{"formula": "Cu₂HgSnSe₃Te", "sg": "Cm", "xc": "r2SCAN", "volume [A^3/atom]": 26.0}
{"formula": "SrAuAs", "sg": "P6₃/mmc", "xc": "PET-OMat-S (machine-learned potential)", "minimum optical phonon frequency ω_min at the Γ point (imaginary modes negative) [1/cm]": 47.92}